| crystal | case | functional | remark | result |
|---|---|---|---|---|
| otherwise hydrogen-terminated Si(001) 2x1 surface with rebonded SB-type steps | reaction SiHCl3(g) → SiCl3* + H* (dissociative adsorption) at two neighbouring rebonded atoms at a step's foot (bare Si and bare Si), 4.73 nm² cell | HSE06-D3(BJ)//r2SCAN+rVV10 | not checked against measurements | adsorption energy before reaction (negative if bound) -0.55 eV; reaction energy (from the separated reactants to the product) -2.94 eV |
| α-cristobalite SiO2(101) surface with 4.9 NH2/nm² | reaction NH2* + aniline → NHPh* + NH3 (surface group's replacement), 1.63 nm² cell | RPBE//r2SCAN+rVV10 | not checked against measurements; the surface is metastable, as it has a lower form | adsorption energy before reaction (negative if bound) 0.07 eV; reaction energy (from the separated reactants to the separated products) 0.19 eV; reaction energy (from the separated reactants to the adsorbed products, before desorption) 0.11 eV; desorption energy of the gaseous product 0.08 eV |